Formula  System  Theory  Remark  Segregation energy from a substitutional site in bulk CuAl2 (negative if bound) (most stable site) [eV]
S substituting for Cu at the metastable Σ5 (310)[001] symmetric tilt grain boundary in θ-CuAl2  area per solute atom of 0.91 nm²  r²SCAN  not checked against measurements; the solute relaxes over 1 Å off that site  -1.47